Formula, Space group, System, Method, Remark, Result
Sr2NF, No. 227, hole carriers, r²SCAN with spin–orbit coupling, "The holes are so heavy that they may hop rather than move in bands, which the calculation assumes", 900 K Seebeck coefficient when doped to 1e+18 carriers per cubic centimeter 954 μV K⁻¹; 900 K Seebeck coefficient when doped to 1e+19 carriers per cubic centimeter 764 μV K⁻¹; 900 K Seebeck coefficient when doped to 1e+20 carriers per cubic centimeter 566 μV K⁻¹; 900 K Seebeck coefficient when doped to 1e+21 carriers per cubic centimeter 369 μV K⁻¹
double perovskite NaLa2RuO6, -, -, r²SCAN and HSE06, -, "position of the strongest infrared absorption band 376 cm^-1; maximum IR mode intensity 1240 km/mol; combined IR intensity of all vibrational modes 9674 km/mol; ωLO,max 682 cm^-1"